BEEF-vdW on rev-vdW-DF2 geometries gives an ordered monolayer of the phosphonic acid C11H25O3P (R-PO(OH)2 → RPO3H* + ½ H2, R = undecyl) on unmodified molybdenum (110) (remark: this kind of calculation missed its lab check) a molecular areal density of lowest energy per molecule (candidates 3.58, 4.09 and 4.77) of 4.77 molecules/nm².
r2SCAN+rVV10 on rev-vdW-DF2 geometries predicts that an ordered monolayer of the alcohol C18H38O (R-OH → RO* + ½ H2, R = octadecyl) on unmodified tungsten (110) (remark: this kind of calculation missed its lab check) has a molecular areal density of lowest energy per molecule (candidates 3.54, 4.04 and 4.72) of 3.54 molecules/nm².
rev-vdW-DF2 predicts that an ordered monolayer of the carboxylic acid C3H6O2 (R-COOH → RCOO* + ½ H2, R = ethyl) on unmodified copper (100) (remark: this kind of calculation missed its lab check) has a molecular areal density of lowest energy per molecule (candidates 3.94, 4.51 and 5.26) of 5.26 molecules/nm².
BEEF-vdW on rev-vdW-DF2 geometries gives an ordered monolayer of the alkyne C14H26 (R-C≡CH → RCC* + ½ H2, R = dodecyl) on adsorbate-free TiN(100) (remark: this kind of calculation missed its lab check) a molecular areal density of lowest energy per molecule (candidates 3.2, 3.74 and 4.48) of 4.48 molecules/nm².
rev-vdW-DF2 predicts that an ordered monolayer of the phosphonic acid C6H7O3P (R-PO(OH)2 → RPO3H* + H*, R = phenyl, H* on a surface anion) on bare monoclinic HfO2(001) substrate (remark: this kind of calculation missed its lab check; at one density or more, includes a rearrangement of the surface; at one density or more, protons moved, so the layer isn't quite the equation's product) has a grafting density that minimizes the energy per molecule (candidates 2.53 and 3.79) of 2.53 molecules/nm².
optB88-vdW on rev-vdW-DF2 geometries gives an ordered monolayer of the carboxylic acid C12H24O2 (R-COOH → RCOO* + H*, R = undecyl, H* on a surface anion) on bare monoclinic WO3(001) substrate (remark: this kind of calculation missed its lab check; at one density or more, protons moved, so the layer isn't quite the equation's product) a grafting density that minimizes the energy per molecule (candidates 1.84 and 3.69) of 3.69 molecules/nm².
optB88-vdW on rev-vdW-DF2 geometries gives an ordered monolayer of the amine C8H19N (R-NH2 → RNH2*, R = octyl) on bare α-Al2O3(0001) (remark: this kind of calculation missed its lab check) a molecular areal density of lowest energy per molecule (candidates 2.56, 3.41 and 5.11) of 2.56 molecules/nm².
r2SCAN+rVV10 on rev-vdW-DF2 geometries gives an ordered monolayer of the thiol C10H5F17S (R-SH → RS* + H*, R = 1H,1H,2H,2H-perfluorodecyl, H* on a surface anion) on bare Cu2O(111) (remark: this kind of calculation missed its lab check; a non-stoichiometric surface may be more stable; at one density or more, includes a rearrangement of the surface) a molecular areal density of lowest energy per molecule (candidates 1.61, 2.15 and 3.23) of 2.15 molecules/nm².
BEEF-vdW on rev-vdW-DF2 geometries predicts that an ordered monolayer of the thiol C12H23F3S (R-SH → RS* + ½ H2, R = 12,12,12-trifluorododecyl) on bare Ru(0001) (remark: this kind of calculation missed its lab check) has a molecular areal density of lowest energy per molecule (candidates 3.17, 3.97 and 4.54) of 3.97 molecules/nm².
rev-vdW-DF2 predicts that an ordered monolayer of the phosphonic acid C12H27O3P (R-PO(OH)2 → RPO3H* + ½ H2, R = dodecyl) on unmodified tantalum (110) (remark: this kind of calculation missed its lab check) has a molecular areal density of lowest energy per molecule (candidates 3.72, 4.35 and 5.21) of 4.35 molecules/nm².